Simulation summary

Crystal & Space group & Case & Functional & Result \\
\hline
kotulskite (PdTe) & P63/mmc & - & r2SCAN+SOC & density of states N(E) averaged over approximately EF ± 0.4 eV 0.497 states/eV per atom \\
zirconium nickel germanide Zr₄Ni₇Ge₆ & Im3̄m & gallium atom occupying a germanium lattice site (Ga_{Ge}), substituted fraction x = 1/12 & DFT (r2SCAN) & a-axis length 7.896 angstrom; doped-site bond distance d_avg, averaged over the 5 nearest neighbours 2.479 angstrom; relative variation of the volume per atom 0.035 % \\